DFT results

With DD-r2SCAN, we obtain for a H–O defect pair (H_i–O_i) in monoclinic gallium oxide (total magnetization (μB): 1 for q = +2, 0 for q = +1) (remark: the pair isn't bound at some charges; such values missed their lab check) a luminescence band width at 0 K for capture of an electron by the defect with charge +2 of 0.65 eV.

With r2SCAN meta-GGA, we obtain for Ag replacing Si in alpha-quartz silica (space group #154) (total magnetization (μB): 0 for q = -1, 1 for q = -2) (remark: a lower electronic state was found; such values missed their lab check) a luminescence band width at 0 K for capture of an electron by the defect with charge -1 of 0.50 eV and a free-to-bound emission linewidth at 0 K (hole capture in charge state -2) of 0.50 eV.

With r2SCAN meta-GGA, we obtain for Os replacing Ti in rutile (titanium dioxide) (total magnetization (μB): 2 for q = +2, 3 for q = +1) (remark: depends on the cell's size; such values missed their lab check) a luminescence band width at 0 K for capture of an electron by the defect with charge +2 of 0.50 eV.

Calculations on a vacancy–vacancy defect pair (V_O–V_O) in monoclinic hafnium oxide (space group #14) (4-fold Hf-coordinated O site (mean distance 2.20 Å) and 3-fold Hf-coordinated O site (mean distance 2.08 Å), total magnetic moment 1 μB for q = +1 and 0 μB for q = 0) with DD-r2SCAN (remark: such values missed their lab check) yield a luminescence band width at 0 K for capture of an electron by the defect with charge +1 of 0.43 eV.